Formula & Symmetry & System & Method & Result \\
\hline
Fe6AlGe & P4/mmm & - & r2SCAN & density 7.45 g/cm³; energy above competing phases 32 meV/atom; cohesive energy 4.53 eV/atom; states at Fermi level 0.55 per eV per atom \\
Rb$_{3}$PbF$_{6}$ & P2$_{1}$/c & - & r2SCAN & volume 21.4 Å³ per atom \\
Mg$_{3}$Ir$_{5}$B$_{2}$ & Pbam & - & r2SCAN & formation energy -0.48 eV per atom \\
CaAcAl & P63/mmc & (21-30) surface & r2SCAN & surface energy 0.88 J/m² \\
SrGe(PO$_{4}$)$_{2}$ & C2/m & - & r2SCAN+rVV10 & shear modulus 63 GPa; Young's modulus 153 GPa \\
calcio-olivine (Ca$_{2}$SiO$_{4}$) & - & H interstitial & the study of a defect (r2SCAN, against HSE06's band edges) & defect's formation energy in mid-gap, under the growth that favours it 1.15 eV \\
eta2-CuAl & - & (201) surface plane & r2SCAN+rVV10 & surface energy 1.77 J/m² \\
PbMg3V16O36 & I4 & - & r2SCAN+U & largest atomic moment 0.71 μB; magnetisation 0.00 T; lead of parallel spins over the best other order -4 meV per magnetic atom \\